Computed values

formula	functional	remark	result
H_S defect in a free-standing 2H-MoS2 monolayer	dielectric-dependent range-separated hybrid r2SCAN	-	most stable charge with Fermi level in mid gap 0.00 e; highest stable charge 1 e; lowest stable charge -1 e
H_S defect in a free-standing 2H-WS2 monolayer	rev-vdW-DF2	-	most stable charge with Fermi level in mid gap 0.00 e
Cr_W defect in a free-standing 2H-WSe2 monolayer	dielectric-dependent range-separated hybrid r2SCAN	a charge is only barely stable	most stable charge with Fermi level in mid gap 0.00 e; highest stable charge 1 e; lowest stable charge -1 e
P on N's site in free-standing monolayer h-BN	hybrid DFT (HSE06)	-	most stable charge with Fermi level in mid gap 0.00 e; only stable charge 0.00 e